Computed values

Formula, Symmetry, Method, Result
MgGa2SnN4, I-4, r²SCAN, shear modulus 85 GPa; Young's modulus 218 GPa
TaCo2B2, I4/mmm, r²SCAN, net moment 0.00 μB per atom